First-principles data

formula & symmetry & functional & result \\
\hline
Ti4RhIr3 & I4/mmm & r2SCAN meta-GGA & volume 15 Å³ per atom \\
thallium copper bromide TlCu$_{2}$Br$_{8}$ & P$\bar{1}$ & r2SCAN+rVV10 & field gradient Vzz (Tl) 4.54 ×10²¹ V/m²; field gradient's asymmetry (Tl) 0.56 \\
hafnium vanadium gold nitride Hf$_{2}$VAuN & P4/mmm & r2SCAN meta-GGA & nearest neighbours (V–N) 2.02 Å; nearest neighbours (Hf–N) 2.19 Å; nearest neighbours (Hf–Au) 2.98 Å \\
orthorhombic manganese orthovanadate & - & r2SCAN+U & mean Bader basin volume (Mn) 9.5 Å³; mean Bader basin volume (V) 7.5 Å³; mean Bader basin volume (O) 13.9 Å³ \\
Co2Ir & Cmcm & r2SCAN meta-GGA & reflectance (450 nm) 68 %; reflectance (550 nm) 68 %; reflectance (633 nm) 67 %; reflectance (650 nm) 67 % \\
Fe-Co-Ru compound Fe$_{6}$CoRu & R$\bar{3}$m & r2SCAN meta-GGA & states at the Fermi level per eV per atom of its element (Fe 3d) 0.41; states at the Fermi level per eV per atom of its element (Co 3d) 0.23; states at the Fermi level per eV per atom of its element (Ru 4d) 0.62 \\
Fe$_{2}$OF$_{3}$ & Imma & r2SCAN+U & bulk modulus 132 GPa \\
calcium palladium gallium silicide Ca$_{2}$Pd$_{4}$GaSi$_{3}$ & P$\bar{4}$m2 & r2SCAN meta-GGA & energy of formation -0.8 eV per atom \\